Simulation summary

α-AlF3 (R-3c) | DFT (PBEsol) (remark: doubtful) | lowest zone-center optical phonon frequency (negative if imaginary) 104.3 cm^-1
Ga2Au (Fm-3m), pressure: 2.5 GPa | PBE+D3 | lowest zone-center optical phonon frequency (negative if imaginary) 154.3 cm^-1
CdI2-type palladium ditelluride, (0001) biaxial strain, ε = +0.8% | SevenNet-0 (machine-learned potential) | lowest zone-center optical phonon frequency (negative if imaginary) 56.62 cm^-1
CSi3 (P3m1) | DFT (PBEsol) | lowest zone-center optical phonon frequency (negative if imaginary) 52.70 cm^-1